Formula, System, Functional, Remark, Energy of the transition state relative to the neutral passivated site alone and a hole at the valence edge of 4H-SiC [eV], Energy of the final state relative to the neutral passivated site alone and a hole at the valence edge of 4H-SiC [eV]
threefold-coordinated C atom (Si_3≡C•) near the interface of SiO2 on polar 4H-SiC faces, "0.8 Å into the 4H-SiC from interface 2, the C face, (000-1), of 4H-SiC against SiO2, total charge +1, reaction: C-H → bare C + H in a nearby bond", HSE, one path at one site in one model; the bonds that change differ from those named; this method missed its lab check, 3.19, 2.16